Computed values

SrMnAs2 (space group P4/nmm)
functional: r2SCAN
density: 5.24 g/cc
formation energy with respect to competing phases: 24 meV/atom
cohesive energy: 3.60 eV per atom
density of states at the Fermi level: 0.17 per eV per atom

Ti$_2$Sb (space group #139)
functional: r2SCAN
density: 6.37 g/cc
cohesive energy: 4.52 eV per atom
density of states at the Fermi level: 0.697 per eV per atom

Cr$_2$Li$_3$O$_5$ (space group #1)
functional: r2SCAN+U
density: 4.05 g/cc
formation energy with respect to competing phases: 28 meV/atom

AgGdCaS$_3$ (space group #12)
functional: r2SCAN+rVV10
density: 5.04 g/cc
formation energy with respect to competing phases: 44 meV/atom
cohesive energy: 4.96 eV per atom

BaSrCo2O6 (space group P4/mmm)
functional: r2SCAN
density: 6.32 g/cc
formation energy with respect to competing phases: 144 meV/atom
cohesive energy: 4.93 eV per atom
density of states at the Fermi level: 0.53 per eV per atom

Fe$_3$SmBa$_2$O$_8$ (space group #123)
functional: r2SCAN+U
density: 6.47 g/cc
formation energy with respect to competing phases: -12 meV/atom

Ti3Re3Si2B (space group P3)
functional: r2SCAN
density: 10.50 g/cc
formation energy with respect to competing phases: 76 meV/atom
cohesive energy: 6.51 eV per atom
density of states at the Fermi level: 0.50 per eV per atom

CoO$_2$H (space group #31), spin polarization neglected
functional: r2SCAN+rVV10
density: 5.66 g/cc
cohesive energy: 4.54 eV per atom
experimental value: CoO2H (heterogenite, R-3m): density = 4.931 g/cm³ (calculated from X-ray cell)

Ti$_2$LiCl$_6$ (space group #5)
functional: r2SCAN+U+rVV10
density: 2.64 g/cc
formation energy with respect to competing phases: 29 meV/atom

SnSr$_2$I$_6$ (space group #164)
functional: r2SCAN+rVV10
density: 4.44 g/cc
formation energy with respect to competing phases: 16 meV/atom
cohesive energy: 3.24 eV per atom

CuBiSCl$_2$ (space group #63)
functional: vdW-DF3-opt2
density: 5.78 g/cc
formation energy with respect to competing phases: 9 meV/atom

MnCo2Pt2 (space group C2/m)
functional: r2SCAN
density: 13.70 g/cc
cohesive energy: 5.04 eV per atom
density of states at the Fermi level: 0.569 per eV per atom

RbSnAs (space group P63mc)
functional: optB86b-vdW
density: 4.61 g/cc
formation energy with respect to competing phases: -54 meV/atom

PbIr$_3$LaB (space group #191)
functional: r2SCAN
density: 14.81 g/cc
formation energy with respect to competing phases: 72 meV/atom
cohesive energy: 6.22 eV per atom
density of states at the Fermi level: 0.39 per eV per atom

AlNi$_6$P$_2$ (space group #189)
functional: r2SCAN
density: 7.30 g/cc
cohesive energy: 4.70 eV per atom
density of states at the Fermi level: 0.23 per eV per atom

CrF$_3$ (space group #227)
functional: r2SCAN
density: 2.76 g/cc
formation energy with respect to competing phases: 18 meV/atom
cohesive energy: 4.62 eV per atom
experimental value: CrF3 (R-3c): density = 3.8 g/cm³ (288 to 298 K), cohesive energy = 4.35 eV per atom (heats of formation)